formula	symmetry	case	method	result
Ba2Sr3(BO3)3Cl	Pnma	-	DD-RSH-CAM with spin-orbit coupling	calculated energy by which the lowest direct gap exceeds the band gap with the DD-RSH-CAM functional 0.12 eV
Cu8Al4CrGeO14	Cm	-	r²SCAN+U	max. atomic moment 2.37 μ_B; magnetization 0.00 T; magnetic energy difference ΔE = E_other − EFM (lowest-energy other order) -33.3 meV per magnetic atom
AgIr2Cr	P4/mmm, #123	-	r2SCAN	formation energy per atom -0.14 eV atom⁻¹
FeMoF6	R-3	-	r²SCAN+U	ρ 4.17 g/cm3; ΔE vs. competing phases -7 meV/atom
IrMn3H	P-4m2, #115	-	r2SCAN	ρ 10.33 g/cm3; ΔE vs. competing phases 51 meV/atom; cohesive energy (E_coh) 4.07 eV atom⁻¹; electronic density of states at the Fermi level N(EF) 0.37 per eV per atom
Ni3Nb2P4	P21/m, #11	-	r²SCAN+rVV10	ρ 6.49 g/cm3; ΔE vs. competing phases 48 meV/atom; cohesive energy (E_coh) 5.47 eV atom⁻¹; electronic density of states at the Fermi level N(EF) 0.52 per eV per atom
NaAgF2	P3m1	-	derived from G0W0 from HSE06	ΔEg (G₀W₀ − HSE06) 1.71 eV
Sn2Nb2Zr3As	I4/m, #87	-	r2SCAN	average volume per atom 20.0 Å³ per atom
Mn2ScSi	C2, #5	-	r2SCAN	ρ 4.94 g/cm3; ΔE vs. competing phases 115 meV/atom; cohesive energy (E_coh) 4.18 eV atom⁻¹; electronic density of states at the Fermi level N(EF) 0.67 per eV per atom
CuFeO5As	Pnnm, #58	-	r2SCAN	max. atomic moment 3.61 μ_B; magnetization 0.00 T; magnetic energy difference ΔE = E_other − EFM (lowest-energy other order) -141 meV per magnetic atom
Co2Ti5B12	Immm, #71	-	r2SCAN	ρ 5.11 g/cm3; ΔE vs. competing phases 24 meV/atom; cohesive energy (E_coh) 6.56 eV atom⁻¹; electronic density of states at the Fermi level N(EF) 0.18 per eV per atom
LaAsS	Pnma, #62	(001) surface plane	r²SCAN+rVV10	VBM depth below vacuum 5.25 eV